Calculated properties

At the DFT (r2SCAN) level, Nb substituting for Ti (site 2 of 2) in La2Ti2O7 [Cmc21] (1 in 8) shows a net magnetic moment of the simulation cell (spin only) of 0.998 Bohr magnetons and a highest spin magnetic moment among all atomic sites of 0.176 Bohr magnetons.